Simulation summary

Cs2K2Mg4SbAs3 [I4mm] was studied in r²SCAN, where its K0 equals 21 GPa. Within r²SCAN, monoclinic NiPt₃Si₄ [Pm, No. 6] is found to have a K0 of 188 GPa. monoclinic Mo₃S₅Te [Cm, No. 8] was studied in rVV10, where its K0 equals 51 GPa. Within GGA-PBEsol, hexagonal Ca₃Ag₃PSb₂ [P6̄2m, No. 189] is found to have a K0 of 63 GPa.